Simulation summary

compound & space group & functional & remark & ω_max(Γ) [cm^-1] \\
\hline
tetragonal PbSnGe2 & #115 & MACE-MPA-0 (machine-learned potential) & without LO-TO splitting & 175 \\
orthorhombic ordered PbS0.5Se0.5 & #25 & PET-OMAD-S (machine-learned potential) & doubtful; without LO-TO splitting & 89 \\